Computed values

When tetragonal SrMgTi₂N₄ in P4mm is calculated with hybrid DFT (HSE06), the theoretical density is 4.103 g/cc, the average nearest-neighbour interatomic distance is 1.983 angstrom, the unit-cell parameter a is 3.768 angstrom, the lattice constant c is 7.516 angstrom and the ⟨dNN⟩ (Mg site, 5-fold coordination) is 2.568 angstrom.
When SrInVF6 in P312 is calculated with hybrid DFT (HSE06), the theoretical density is 3.505 g/cc, the average nearest-neighbour interatomic distance is 2.104 angstrom, the unit-cell parameter a is 5.985 angstrom, the lattice constant c is 5.611 angstrom and the ⟨dNN⟩ (Sr site, 6-fold coordination) is 2.422 angstrom.
We ran DFT-PBEsol on hexagonal CaLiP in P6₃/mmc and found that its theoretical density is 2.306 g/cc, its average nearest-neighbour interatomic distance is 2.640 angstrom, its unit-cell parameter a is 4.225 angstrom, its lattice constant c is 7.266 angstrom and its ⟨dNN⟩ (Ca site, 12-fold coordination) is 3.041 angstrom.
We ran DFT-PBEsol on orthorhombic Gd₂NiZn₃ in Pmm2 and found that its theoretical density is 8.332 g/cc, its average nearest-neighbour interatomic distance is 2.633 angstrom, its unit-cell parameter a is 3.493 angstrom, its unit-cell parameter b is 4.331 angstrom, its lattice constant c is 7.500 angstrom and its ⟨dNN⟩ (Gd site, 12-fold coordination) is 3.053 angstrom.
We ran rev-vdW-DF2 on trigonal Zr₃S₃Se₂Te in P3m1 and found that its theoretical density is 4.928 g/cc, its average nearest-neighbour interatomic distance is 2.664 angstrom, its unit-cell parameter a is 3.644 angstrom, its lattice constant c is 19.21 angstrom and its average first-shell bond length around the Zr site is 2.636 angstrom.
When monoclinic K₂PbSnGeTe₄ in Cm is calculated with DFT (r2SCAN), the theoretical density is 5.202 g/cc, the average nearest-neighbour interatomic distance is 3.026 angstrom, the unit-cell parameter a is 18.11 angstrom, the unit-cell parameter b is 4.337 angstrom, the lattice constant c is 9.113 angstrom and the lattice angle β of the conventional cell is 118.3 deg.
When tetragonal Nd₂ScNO₃ in I4mm is calculated with DFT-PBEsol, the theoretical density is 6.803 g/cc, the average nearest-neighbour interatomic distance is 2.083 angstrom, the unit-cell parameter a is 3.933 angstrom, the lattice constant c is 12.48 angstrom and the ⟨dNN⟩ (Sc site, 6-fold coordination) is 2.066 angstrom.
We ran DFT (r2SCAN) on rhombohedral Sn₃ZnSe₄ in R3̄m and found that its theoretical density is 6.108 g/cc, its average nearest-neighbour interatomic distance is 2.898 angstrom, its unit-cell parameter a is 4.137 angstrom, its lattice constant c is 40.58 angstrom and its ⟨dNN⟩ (Se site, 6-fold coordination) is 2.930 angstrom.
We ran DFT (r2SCAN) on orthorhombic HfGaB₄ in Immm and found that its theoretical density is 8.237 g/cc, its average nearest-neighbour interatomic distance is 1.997 angstrom, its unit-cell parameter a is 3.084 angstrom, its unit-cell parameter b is 5.161 angstrom, its lattice constant c is 7.383 angstrom and its ⟨dNN⟩ (Hf site, 12-fold coordination) is 2.535 angstrom.
We ran DFT-PBEsol on NbCoGa in P-62m and found that its theoretical density is 8.906 g/cc, its average nearest-neighbour interatomic distance is 2.484 angstrom, its unit-cell parameter a is 6.641 angstrom, its lattice constant c is 3.245 angstrom and its ⟨dNN⟩ (Ga site, 12-fold coordination) is 2.727 angstrom.
When rhombohedral Sr₄Se₃ in R3̄m is calculated with r2SCAN+D3(BJ), the theoretical density is 4.064 g/cc, the average nearest-neighbour interatomic distance is 3.112 angstrom, the unit-cell parameter a is 4.383 angstrom, the lattice constant c is 43.27 angstrom and the average first-shell bond length around the Sr site is 3.115 angstrom.
We ran DFT (r2SCAN) on monoclinic TaMoV₂GeSi in Pm and found that its theoretical density is 9.154 g/cc, its average nearest-neighbour interatomic distance is 2.524 angstrom, its unit-cell parameter a is 6.911 angstrom, its unit-cell parameter b is 3.301 angstrom, its lattice constant c is 7.626 angstrom and its lattice angle β of the conventional cell is 90.40 deg.
When Zr2MnIr2CoAl2 in P-4m2 is calculated with DFT-PBEsol (remark: doubtful), the theoretical density is 10.39 g/cc, the average nearest-neighbour interatomic distance is 2.667 angstrom, the unit-cell parameter a is 4.363 angstrom, the lattice constant c is 6.165 angstrom and the ⟨dNN⟩ (Co site, 8-fold coordination) is 2.676 angstrom.
When trigonal sodium chromium disulfide (NaCrS₂) in P3̄m1 is calculated with DFT-PBEsol, the theoretical density is 3.302 g/cc, the average nearest-neighbour interatomic distance is 2.509 angstrom, the unit-cell parameter a is 3.520 angstrom, the lattice constant c is 6.520 angstrom and the ⟨dNN⟩ (S site, 3-fold coordination) is 2.399 angstrom. In experiments on NaCrS2 (caswellsilverite, R-3m), the density is 3.3 g/cm³ (calculated from cell, X-ray).
We ran DFT (r2SCAN) on orthorhombic ZrWTi₂Si₄ in Pmmm and found that its theoretical density is 6.552 g/cc, its average nearest-neighbour interatomic distance is 2.586 angstrom, its unit-cell parameter a is 3.621 angstrom, its unit-cell parameter b is 4.495 angstrom, its lattice constant c is 7.522 angstrom and its ⟨dNN⟩ (W site, 12-fold coordination) is 2.778 angstrom.
When Ru6Al5Si in Cmmm is calculated with DFT-PBEsol, the theoretical density is 8.199 g/cc, the average nearest-neighbour interatomic distance is 2.537 angstrom, the unit-cell parameter a is 4.188 angstrom, the unit-cell parameter b is 12.57 angstrom, the lattice constant c is 5.923 angstrom and the ⟨dNN⟩ (Ru site, 14-fold coordination) is 2.735 angstrom.